Computed values

DD-r2SCANH predicts that BeMg4Se3Te2 (Imm2) has a computed smallest direct gap of 3.579 eV.

HSE06 predicts that HgCd₄SeTe₄ (R3m) has a computed smallest direct gap of 0.774 eV.

HSE06 gives BaPb₃S₄ (Cmmm) (uniaxial strain ε = -0.8% along [010]) a computed smallest direct gap of 1.328 eV.

HSE06 predicts that CdZn₂S₂Se (Cmc2₁) has a computed smallest direct gap of 2.617 eV.

GW (G0W0 from r2SCAN) predicts that GaSe (Pnnm) has a computed smallest direct gap of 2.547 eV. Experiment gives GaSe (ε, P-6m2) a smallest direct gap of 2.03 eV (single crystal, 300 K, from excitonic lineshape fit to absorption edge, E perpendicular to c, optical absorption).

M05-2X predicts that Li₂TiF₆ (P3̄1m) has a computed smallest direct gap of 11.13 eV.

HSEsol predicts that IrPTe (Pmn21) has a computed smallest direct gap of 1.816 eV.

LDA predicts that ZrS₂ (P6₃mc) has a computed smallest direct gap of 1.536 eV.